Calculated properties

We ran r2SCAN+rVV10 on a polar Pca2_1 Hf0.5Zr0.5O2(001) slab between the O faces of two RuO2(100) electrodes shorted together (8 cation planes thick, ordered alloy, rutile RuO2 strained to fit the film, abrupt single-domain model, polarization counted from cubic fluorite) (remark: the same calculation in HSE06 missed its lab check; sensitive to spin; the film became distorted at an interface) and found that its electron barrier (interface that the polarization points away from) is 3.73 eV, its electron barrier (interface that the polarization points toward) is 2.12 eV, its hole barrier (interface that the polarization points away from) is 0.85 eV and its hole barrier (interface that the polarization points toward) is 2.46 eV.
When an S atom (bonded to 2 H, and to 2 Rh of the surface) of intact adsorbed H2S on bare Rh(111) (coverage 1.01 per nm²) is calculated with r2SCAN ΔSCF on r2SCAN+rVV10 geometries (remark: at best metastable, as a reacted form is lower), the core-level S 2p3/2 binding energy (from the Fermi level, calibrated to one measured line) is 164.22 eV.
We ran r2SCAN + Landauer transport on H at the asymmetric 60° grain boundary (-9 3 4)/(-5 -1 20) in C11b MoSi2 (lowest-energy configuration from the search, coverage 3.32 nm⁻²) (remark: this method missed its lab check on pure metals' clean boundaries; the solute changed the boundary's structure; sensitive to the cell, as the crystal has few channels) and found that its specific resistance added to the clean boundary's is 11.2 fΩ m², its specific resistance is 32.2 fΩ m², its mean electron reflection probability (incident from the (-9 3 4) grain) is 78.7 %, its mean electron reflection probability (incident from the (-5 -1 20) grain) is 81.9 % and its Landauer conductance per area is 0.02495 ×10¹⁵ S/m².
We ran r2SCAN on HSE06 geometries on a niobium-for-silicon substitution (NbSi) in low quartz (SiO2) (charge 0, spin 1/2, about C2 symmetry, nucleus: O with 2 Si at 1.62 Å, 3.49 Å from the atom with the most spin, mean of 2 alike) (remark: in a test radical the isotropic part was over 25% off the all-electron value) and found that its isotropic ¹⁷O hyperfine coupling a is -2.91 MHz and its axial ¹⁷O hyperfine coupling b (A∥ = a + 2b) is -0.40 MHz.
When gaseous IrOCl4⁺ (singlet, rearranged, cation of: tetrachlorooxoiridium) is calculated with r2SCAN-D4//ωB97X-D3(BJ), the electronic energy of the triplet relative to the singlet is 0.01 eV.
When Lu-doped zinc-blende GaN (33.3% of cations replaced) (unstressed, disorder represented by a single Ga32Lu16N48 quasirandom cell) is calculated with r2SCAN+rVV10, the volume per cation site is 25.78 Å³.
We ran r2SCAN ΔSCF on a Ti atom (bonded to 5 O at 1.80 to 2.22 Å and 1 N at 2.29 Å; 3.4 Å from the defect's centre; 2.1 Å into the amorphous HfO2 from the electrode's outer plane) at Cl on N's site (in the electrode's outer plane) in a stack of amorphous HfO2 layer between (001)-oriented TiN electrodes with an additional 5.2 oxygen atoms per square nanometre (remark: atoms' shifts narrowly missed their lab check; one small model of the interface; the stack has a lower, rebuilt form; includes a wider rearrangement of the stack; atoms move off their sites; a final state screened by an electron from the metal, up to 1 eV under the poorly screened one) and found that its core-level Ti 2p3/2 binding energy (from the Fermi level, calibrated to one measured line) is 456.78 eV and its core-level Ti 2p binding-energy shift (relative to the mean line inside the electrode without the defect) is 1.72 eV.
When the gas-phase ion-pair formation e⁻ + Ti(NEt2) → Ti⁻ + NEt2⁺ (rearranged) + e⁻ is calculated with CCSD(T)//ωB97X-D3(BJ) (remark: not checked against measurements; a ground state's spin is unsure), the thermochemical threshold energy at 0 K is 8.07 eV.
When orthorhombic OsB2 in Pmmn (r2SCAN structure, axes a < c < b) is calculated with r2SCAN+SOC, the mean Fermi velocity is 6.41 ×10⁵ m/s.
We ran RPBE-D3//r2SCAN+rVV10 on EtOH adsorbed on hydroxylated monoclinic HfO2(-111), with 2.3 terminal OH and 2.3 bridging OH per nm² (coverage 0.76 per nm², intact) (remark: not checked against measurements) and found that its adsorption energy (negative if bound) is -1.20 eV.
We ran HSE on W-site La in free-standing 2H-WS2 single layer (remark: such values missed their lab check) and found that its transition level above valence band (0/-1) is 1.08 eV, its transition level below conduction band (0/-1) is 1.28 eV, its transition level relative to the vacuum level (0/-1) is -5.04 eV, its transition level above valence band (-1/-2) is 2.05 eV, its transition level below conduction band (-1/-2) is 0.31 eV and its transition level relative to the vacuum level (-1/-2) is -4.06 eV.
We ran rev-vdW-DF2 on Mo(N(CH3)2)4 adsorbed on Mo(110) precovered with 11.4 O per nm² (1.75 nm² cell) (remark: this method missed its lab check on clean surfaces; includes a transfer of charge that depends on the cell, and is probably overstated; an adsorbed state may be short-lived; it may split as it lands; the layer has a lower arrangement that the search missed; it binds differently on the clean surface) and found that its change in adsorption energy from the clean surface (positive if weaker) is 1.81 eV.
When the aqueous cleavage of the Ge-Ge bond of GeH2(OH)-GeH3 (a cluster model of germanium) by OH⁻ (3 further explicit waters, etchant at 1 mol/L, associative path) is calculated with r2SCAN-D4/SMD//B3LYP-D4 (remark: this method missed its lab check; ωB97M-V's barriers for Ge and SiGe are far above those from measured etch rates), the Gibbs energy barrier at 25 °C (largest rise from the reactants or any minimum reached first) is 69.7 kJ/mol and the log10 of the Eyring rate per bond in s⁻¹ (25 °C, 1 mol/L of etchant) is 0.6.
When the gas-phase reaction SiH3(NiPr2) + H2O → SiH3(OH) + HNiPr2 is calculated with CCSD(T)//PBE0-D3(BJ) (remark: not checked against measurements; the barrier from the reactants' complex may be much higher), the activation enthalpy at 298 K (one step, from separated reactants) is 73.3 kJ/mol.
We ran r2SCAN + T-matrix and Boltzmann transport on a platinum-for-silicon substitution (PtSi) in 4H-SiC in P6_3mc (4H polytype, Si(h) site, q = +2, no phonon-carrier scattering, defect concentration 1×10²⁰ cm⁻³) (remark: this method missed its lab check on dopants that give free carriers; the defect's scattering is probably a little low) and found that its mean phonon-defect scattering rate from the force-constant change alone (2 THz) is 0.093 ns⁻¹, its mean phonon-defect scattering rate from the force-constant change alone (3 THz) is 0.49 ns⁻¹, its mean phonon-defect scattering rate from the force-constant change alone (4 THz) is 1.7 ns⁻¹, its mean phonon-defect scattering rate from the force-constant change alone (6 THz) is 15 ns⁻¹, its mean phonon-defect scattering rate from the force-constant change alone (8 THz) is 120 ns⁻¹ and its mean phonon-defect scattering rate from the force-constant change alone (12 THz) is 69 ns⁻¹.
When the gas-phase dissociation IrCp(C2H4)(CO)⁺ → IrCp(CO)⁺ + C2H4 is calculated with ωB97M-V//ωB97X-D3(BJ) (remark: not checked against measurements), the dissociation energy at 0 K is 2.30 eV.